Task: estimate the PBE result for Heusler FeCo2In (under biaxial strain of -1.5% in the (001) plane).
Answer: net moment 1.3 μB per atom

Task: estimate the PBEsol result for tetragonal RuCoSnAl (P4mm) (under biaxial strain of -1% in the (001) plane).
Answer: net moment 0.1 μB per atom

Q: What does LDA give for Fe2Ag4GaSi (R-3m)?
A: The net moment is 0.8 μB per atom.

Q: What does PBEsol give for rhombohedral TiFe3O6 (R3)?
A: The net moment is 1.0 μB per atom.